Within PET-MAD-S 1.6 (machine-learned potential), Ga2Ru (Fddd, no. 70) (at 3 GPa) (remark: without LO-TO splitting) is found to have a highest-frequency Γ mode without LO–TO splitting of 287 1/cm. Within SevenNet-l3i5 (machine-learned potential), AlSrSi2 (P-3m1, no. 164) is found to have a G_VRH of 21.27 GPa, a Hill-averaged Young's modulus of 57.11 GPa, an elastic constant C11 of 96.98 GPa, an elastic constant C12 of 50.17 GPa, an elastic constant C13 of 44.84 GPa and an elastic constant C33 of 75.47 GPa. Within DD-r2SCANH, Ca6SeTe3S2 (C2, no. 5) is found to have a theoretical lowest direct band-gap energy E_dir of 3.421 eV. GaZnHf4N2 (P-6m2, no. 187) was studied in PBEsol, where its electrical resistivity at 300 K equals 40.9 micro-ohm cm. Within r2SCAN, AlB2-type NbB2 (P6/mmm, no. 191) (strained +2.4% in shear between [11-20] and [0001]) is found to have a DOS within ~0.2 eV of EF of 0.329 states/eV per atom, an average band velocity magnitude at EF of 8.529 10⁵ m/s, an E_strain of 3.935 meV atom⁻¹ and a shear stress component of 5.561 GPa. Within r2SCAN+SOC, GaZn2Rh6Hf3 (Immm, no. 71) is found to have a DOS within ~0.4 eV of EF of 0.431 states/eV per atom. Within HISS, TaNb3AsBi3 (Pmm2, no. 25) (+2.4% axial strain along [010] at fixed cross-section) is found to have a DOS within ~0.2 eV of EF of 0.201 states/eV per atom, an E_strain of 8.140 meV atom⁻¹ and a uniaxial stress (+ tensile, − compressive) of 5.076 GPa. InZr2As (R3m, no. 160) was studied in HSE06, where its frequency of the lowest Γ-point optical mode (negative values denote imaginary frequencies) equals 79.85 1/cm.